DFT (r2SCAN) gives Ge₂SiN₄ (Imma, No. 74) ((001)-plane biaxial strain: -2.25%) a maximum first-shell bond length around silicon of 1.908 angstrom and an out-of-plane strain ε⊥ for the (001) orientation of 1.840 %.
r2SCAN+SOC gives Bi₄Zr₄Ag₃Zn (I4mm, No. 107) a V/N of 23.8 Å^3/atom.